Computed values

Calculations on the band of the O-H stretch of hydrogen-bonded OH bonded to Si (one mode per cell) at the reacting site after the step Zn-O-H* + Hf(NMe2)4 → Zn-O-Hf(NMe2)3* + HNMe2 (earlier: ZnMe2 binds at O-H and loses Me as CH4, then H2O replaces the grafted group's Me with OH, releasing CH4) on α-cristobalite SiO2(101) with 4.9 single silanols per nm² (1.6 nm² cell) with PBEsol (remark: not checked against measurements; the product may have lower forms) yield a surface-normal component of the infrared intensity per cell of 1100 km/mol.